[SevenNet-l3i5 (machine-learned potential)] delta-Al₃Pd₂: atomic volume = 16.3 Å³/atom